amorphous InGaZnO4 of low density (5.24 g/cm³), O atom (bonded to 1 Ga and 2 Zn at 1.82 to 1.94 Å), defect-free, quenched sample 7 by r²SCAN (remark: such values missed their lab check; a learned potential made the glass) => quadrupole coupling C_Q of ¹⁷O 4.37 MHz, field-gradient asymmetry η 0.66
Ga-Zn-O in the amorphous phase (Ga:Zn at. ratio 5:1), hydroxyl's H at interstitial H (charge -1; with two electrons trapped on metals) by LAK on r²SCAN geometries (remark: such values missed their lab check, which had only other elements; a learned potential made the glass; some sites may ionize in a larger cell; some sites include a lasting rearrangement of the glass; most sites are probably less stable than at charge +1) => size of the quadrupole coupling C_Q of ²H (mean over 8 sites) 0.279 MHz, size of the quadrupole coupling C_Q of ²H (lowest of 8 sites) 0.262 MHz, size of the quadrupole coupling C_Q of ²H (highest of 8 sites) 0.301 MHz, scatter (1σ) of the size of the quadrupole coupling C_Q of ²H (over 8 sites) 0.013 MHz, size of the quadrupole coupling C_Q of ²H (mean over the 4 sites where its O is bonded to 2 Ga) 0.275 MHz, size of the quadrupole coupling C_Q of ²H (mean over the 3 sites where its O is bonded to 1 Ga and 1 Zn) 0.289 MHz
selenium–molybdenum neutral-atom pair in isolation, lowest-energy electronic state found by scalar-relativistic r²SCAN => highest occupied orbital energy (2.2 Å apart) -4.42 eV
gas-phase reaction ZnH(OMe) → Zn + MeOH by transition-state theory on CCSD(T)//PBE0-D3(BJ) (remark: not checked against measurements) => log10 of the high-pressure rate constant in s⁻¹ (200 °C) -14.1, log10 of the high-pressure rate constant in s⁻¹ (300 °C) -9.2, log10 of the high-pressure rate constant in s⁻¹ (400 °C) -5.8
cyclo[C(CH3)(NCH3)N(CH3)Si]_ad → SiC(CH3)(NCH3)2_ad on the (10-11) surface of Ru by optB88-vdW//rev-vdW-DF2 (remark: not checked against measurements; a pose with a barely broken bond is lower) => reaction energy (each species adsorbed separately) 0.71 eV
tetragonal (P4mm) BaTiO3(001) sandwiched between short-circuited Pt(001) electrodes, 21 cation planes thick, ending in TiO2, fcc Pt strained to fit the film, abrupt single-domain model by PBEsol with a finer k-mesh on r²SCAN+rVV10 geometries (remark: the same calculation in HSE06 missed its lab check; carriers spilled into the film in r2SCAN+rVV10, so barriers and fields reflect a pinned band edge, not the interface) => electron barrier (interface that the polarization points away from) 0.27 eV, electron barrier (interface that the polarization points toward) -0.18 eV, hole barrier (interface that the polarization points away from) 1.54 eV, hole barrier (interface that the polarization points toward) 1.99 eV
single Re atom on defective monolayer h-BN (free-standing, single N vacancy) by rev-vdW-DF2 on r²SCAN+rVV10 geometries (remark: the same calculation in r2SCAN+rVV10 missed its lab check; a second code binds it more weakly) => binding energy (at its deepest site, against the free atom, positive if bound) 5.57 eV, energy relative to the free atom (at the transition state for passing through) -1.88 eV
HCN_ad → CN_ad + H_ad on the (010) facet of ScSi terminated by both Sc and Si (axis lengths c < a < b) by harmonic transition-state theory on r²SCAN+rVV10//rev-vdW-DF2 (remark: the same calculation in rev-vdW-DF2 missed its lab check on barriers; the program warned about an electronic state) => log10 of the forward rate constant in s⁻¹ (200 °C) 8.5, log10 of the forward rate constant in s⁻¹ (300 °C) 9.3, log10 of the forward rate constant in s⁻¹ (400 °C) 9.9, log10 of the backward rate constant in s⁻¹ (300 °C, per site at unit coverages) 1.9, log10 of the reaction probability per collision from the gas (300 °C) 0.0
monoclinic HfO2 (P21/c), substitutional Li impurity at the Hf site (LiHf), total spin moment of 1 μB in the 0 charge state and 0 μB in the -1 charge state by DD-r²SCAN (remark: such barriers missed their lab check, and real ones can be far lower) => classical capture barrier from the configuration-coordinate curves (electron capture at charge 0) 1.69 eV, Marcus capture barrier (electron capture at charge 0) 1.53 eV
gaseous dicobalt hexacarbonyl tert-butylacetylene (CCTBA), C atom (bonded to H, C and 2 Co), isolated molecular species by r²SCAN+rVV10 => bond length C-H 1.08 Å, bond length C-C 1.34 Å, bond length C-Co 1.94 Å
lanthanum iridium boride (LaIr3B2) (P6/mmm), r2SCAN-relaxed structure by GGA-PBEsol => product ρλ of resistivity and mean free path (constant mean free path, along a) 22.6 ×10⁻¹⁶ Ω m², product ρλ of resistivity and mean free path (constant mean free path, along c) 10.1 ×10⁻¹⁶ Ω m², product ρλ of resistivity and mean free path (constant mean free path, from the conductivity's mean over directions) 16.0 ×10⁻¹⁶ Ω m²
the reaction SiIN(CH3)2* → SiN(CH3)2* + I* on Si-terminated ZrSi2(021) (axes c < a < b) by rev-vdW-DF2 => Si-I distance in the transition state (breaking bond) 3.00 Å, magnitude of the transition state's imaginary frequency (rigid slab) 34 cm-1, net Bader charge on the adsorbate in the transition state -0.40 e, zero-point correction to the forward barrier -0.01 eV
the gas-phase dissociative ionization e⁻ + TeCl(NMe2) → Te(NMe2)⁺ + Cl + 2 e⁻ by ωB97M-V//ωB97X-D3(BJ) (remark: not checked against measurements; spin-contaminated) => thermochemical threshold energy at 0 K 10.26 eV
gas-phase reaction Si(CH3)3(NHSi(CH3)3) + cyclo[CH2SiH2CH2SiH2] → Si(CH3)3(CH2SiH2CH2SiH2NHSi(CH3)3), second reactant: a molecular model of a carbosilane ring of two Si; surface modeled: a low-k organosilicate by ωB97X-D3(BJ) => reaction entropy at 298 K and 1 bar -170.0 J/(mol K), zero-point contribution to the reaction enthalpy 8.2 kJ/mol
the reaction cyclo[CH(CH2CH3)CH2CH2CH2CH2]* → cyclo[C(CH2CH3)CH2CH2CH2CH2]* + H* on Mo(110) by harmonic transition-state theory on RPBE//rev-vdW-DF2 => log10 of the backward rate constant in s⁻¹ (300 °C, per site at unit coverages) 5.1, log10 of the reaction probability per collision from the gas (300 °C) -17.4
the aqueous cleavage of the Ge-H bond of Ge(SiH3)2(OH)-H (a cluster model of SiGe) by F⁻, 3 further explicit waters, etchant at 1 mol/L, associative path by ωB97M-V/C-PCM//B3LYP-D4 (remark: this method missed its lab check; no saddle was found, so a constrained structure stands in for it) => Gibbs energy of the first transition state relative to the separated reactants (Ge-F forms, 25 °C) 57.3 kJ/mol